Computed values

Crystal	Symmetry	Functional	Remark	Result
cubic perovskite AlPrO3	-	r²SCAN	has imaginary modes	most imaginary phonon frequency -163 cm-1; highest phonon frequency 808 cm-1; highest longitudinal phonon frequency at gamma 766 cm-1
K2FeF5·H2O	C2/c	r²SCAN+U	has imaginary modes	most imaginary phonon frequency -30 cm-1; highest phonon frequency 3350 cm-1; highest longitudinal phonon frequency at gamma 3350 cm-1
ZnSrF5	C2/c	r²SCAN	has imaginary modes	most imaginary phonon frequency -26 cm-1
HgAg2GeTe2Se2	Fmm2	r²SCAN+rVV10	has imaginary modes	most imaginary phonon frequency -13 cm-1